Simulation summary

1. IGZO (space group #160), applied [0001]–[1-100] shear of +1.12%: PET-OMat-S (machine-learned potential) energy relative to the unstrained cell 0.293 meV/atom, shear stress 0.677 GPa
2. Cs3TiF7 (space group P4/mbm), +2.4% biaxial strain in the (001) plane: PET-MAD-S 1.6 (machine-learned potential) energy relative to the unstrained cell 2.333 meV/atom, mean in-plane stress, positive in tension 0.726 GPa
3. WMoTe4, sheet, +3% uniaxial strain along a shortest lattice vector: PET-OMat-S (machine-learned potential) energy relative to the unstrained cell 7.244 meV/atom, uniaxial stress, positive in tension 2.054 N/m
4. Co1 Ni1 Si2 Ta2 (space group #160), applied [11-20]–[1-100] shear of +2.25%: PET-OMat-S (machine-learned potential) energy relative to the unstrained cell 2.270 meV/atom, shear stress 2.121 GPa